DFT results

At the r²SCAN ΔSCF on r²SCAN+rVV10 geometries level, a C atom (bonded to H and 2 C, and to Pd of the surface; one of 5 alike) of intact adsorbed aniline on Pd(111) (clean surface) (adsorbate coverage of 0.95 per nm²) (remark: not checked against measurements) shows a core-level C 1s binding-energy shift (relative to C bonded to H and 2 C in gaseous aniline, a mean over 5 such atoms, after adding the adsorbate-free surface's work function) of -0.33 eV, an initial-state part of the C 1s shift (relative to C bonded to H and 2 C in gaseous aniline, a mean over 5 such atoms, after adding the adsorbate-free surface's work function) of 2.49 eV and a final-state (screening) part of the C 1s shift (relative to C bonded to H and 2 C in gaseous aniline, a mean over 5 such atoms, after adding the adsorbate-free surface's work function) of -2.82 eV. At the hybrid DFT (HSE06) level, the Cu_Ga defect in CuAu-I ordered As2GaIn (μ_tot(q = -1) = 1 μB, μ_tot(q = -2) = 0 μB) (remark: such barriers missed their lab check, and real ones can be far lower) shows a classical barrier to electron trapping by the defect in charge state -1, from configuration-coordinate curves of 0.01 eV, an electron capture barrier from Marcus theory (initial charge state -1) of 0.01 eV and a Marcus barrier height for hole trapping at the defect with charge -2 of 0.36 eV. According to DFT (r2SCAN), an H atom (neighbours In at 1.77 Å (which has 4 O), In at 1.97 Å (5 O); nearest O at 2.61 and 2.70 Å) at an O vacancy holding one H (charge -1; as H on metal; the missing O was bonded to 3 In; nearest metals In at 1.9 Å, In at 2.0 Å, In at 3.4 Å, In at 3.5 Å and Zn at 3.5 Å) in amorphous In-Zn mixed oxide with a molar In-to-Zn ratio of 5:1 (remark: such values missed their lab check, which had only other elements; a learned potential made the glass; it may ionize in a larger cell; metals trap two of the electrons, and in HSE06 such forms are almost never as stable as charge +1) has a C_Q (e²qQ/h) of ²H of 0.077 MHz and an EFG asymmetry parameter η of 0.13. At the DFT (r2SCAN) level, an O atom (neighbours Ga at 1.93 Å (which has 4 O), Zn at 1.99 Å (3 O), Zn at 2.01 Å (4 O), Zn at 2.03 Å (4 O); 2.59 Å from the defect) at an O vacancy holding one H (charge -1; as H on metal; the missing O was bonded to 2 In and 2 Zn; nearest metals Zn at 1.9 Å, In at 2.1 Å, Zn at 2.7 Å, In at 3.0 Å and Ga at 3.2 Å) in non-crystalline In–Ga–Zn oxide with [In]:[Ga]:[Zn] = 1:1:2 (remark: not checked against measurements; a learned potential made the glass; metals trap two of the electrons, and in HSE06 such forms are almost never as stable as charge +1; without the cell's charged background, about 0.2 eV higher per unit of positive charge; with the core hole its sign may differ) shows an initial-state contribution to the O 1s binding energy shift from the average over O atoms in the defect-free film of 0.88 eV and an O 1s binding energy shift in the initial-state approximation, relative to the same atom without the defect of 0.42 eV. At the r²SCAN+rVV10//rev-vdW-DF2 level, atomic Ni adsorbed on Al-terminated Ni2Al3(10-11) (remark: the same calculation in rev-vdW-DF2 missed its lab check; a site beneath the surface is lower) shows a formation energy relative to Ni(s) of 0.20 eV. At the PBEsol on r²SCAN+rVV10 geometries level, a shorted MIM capacitor with a wurtzite AlN(0001) dielectric and Pt(111) electrodes (8 cation planes thick, fcc Pt strained to fit the film, single domain, with 1/3 O added for each outermost cation at its top interface, polarized toward the top interface) (remark: not checked against measurements; an electrode reconstructed; an interface reacted; an electrode reconstructed in the reference capacitor) shows a change in conduction band offset at the top electrode relative to the stoichiometric interface of -1.20 eV. At the rev-vdW-DF2 level, a substitutional Ni impurity at a lattice site 2.2 Å beneath the (0001) surface of Ti (remark: this method missed its lab check on pure metals; magnetic, but relaxed without spin) shows a substitution energy relative to bulk Ti and ferromagnetic bulk Ni of -0.27 eV and an E_seg (vs. equivalent site 4.5 Å deep, negative when this site is preferred) of 0.00 eV. At the rev-vdW-DF2//r²SCAN+rVV10 level, the etch step (*Si)(*SiH)2Si• + COF2(g) → (*Si)(*SiH)2SiF + COF(g) (the dangling bond taking F from COF2) on H-terminated Si(110) (one H per surface Si atom) (simulation cell of 1.25 nm²) (remark: not checked against measurements) shows a reactant adsorption energy (negative if bound) of -0.19 eV, a reaction energy from separated reactants to separated products of -0.47 eV, a final-state energy relative to the separated reactants (products still adsorbed) of -0.64 eV and an E_des of the gaseous product of 0.17 eV.